DFT results

B diffusion along the Σ11 (332)[1-10] symmetric tilt grain boundary in bcc Mo
functional: PBEsol
remark: the same calculation in r2SCAN missed its lab check
segregation energy from its most stable site in bulk Mo (negative if bound): -2.34 eV

Ta diffusion along the Mo(110)/β-Si3N4(0001) coincidence interface, 15:2 lattice match, 19.5° rotation, strains of 3.6% and 1.5% in Si3N4
functional: RPBE
remark: the same calculation in r2SCAN missed its lab check; an idealized interface
segregation energy from its most stable site in bulk Mo (negative if bound): -0.36 eV